Compound; Case; Theory; Remark; Equivalent single-line IR intensity of the bleach (peak-height basis, per cell) [km/mol]
amorphous InGaZnO₄ with a surface OH density of 6.9 nm⁻²; "loss peak (mostly the O-H stretch of OH bonded to Ga and In; the lower in wavenumber of 2 such) in the infrared difference spectrum (after less before, reacting groups only, field normal to the surface, 20 cm-1 line width) of the step O-H* + O-AlCl2* → (O)2AlCl* + HCl (earlier: AlCl3 monomer binds at O-H and loses Cl as HCl), simulation cell of 1.2 nm²"; r2SCAN+rVV10; "not checked against measurements; one small patch, and a learned potential made the glass; other bonds also changed, which the equation doesn't show; the product may have lower forms"; 14
β-Si3N4(0001) with 6.0 NH2 and 6.0 NH per nm²; "loss peak (mostly the antisymmetric C-H stretch of CH3 bonded to N; the higher in wavenumber of 2 such) in the infrared difference spectrum (after less before, reacting groups only, field normal to the surface, 20 cm-1 line width) of the step N-Hf(NH2)(NMe2)2* + NH3 → N-Hf(NH2)2(NMe2)* + HNMe2 (earlier: Hf(NMe2)4 binds at N-H and loses NMe2 as HNMe2, then NH3 replaces the grafted group's NMe2 with NH2, releasing HNMe2), 1.5 nm² cell"; r2SCAN+rVV10; "not checked against measurements; the product may have lower forms"; 3.9
Si(100)-(2×1), with one NH2 and one H on each dimer, and every NH2 on the same side of the row; loss peak (mostly the Si-H stretch of SiH bonded to three Si) in the infrared difference spectrum (after less before, reacting groups only, field normal to the surface, 20 cm-1 line width) of the step N-H* + Hf(NEtMe)4 → N-Hf(NEtMe)3* + HNEtMe, 1.2 nm² cell; r2SCAN+rVV10; "not checked against measurements; the product may have lower forms"; 22
hydroxylated hexagonal La₂O₃(0001) surface with 10.0 OH/nm²; "loss peak (mostly the O-H stretch of weakly hydrogen-bonded OH bonded to three La; the lower in wavenumber of 2 such) in the infrared difference spectrum (after less before, reacting groups only, field normal to the surface, 20 cm-1 line width) of the step O-HfCl3* + H2O → O-HfCl2(OH)* + HCl (earlier: HfCl4 binds at O-H and loses Cl as HCl), simulation cell of 1.2 nm²"; r2SCAN+rVV10; "not checked against measurements; one of several forms of this termination; the product may have lower forms"; 26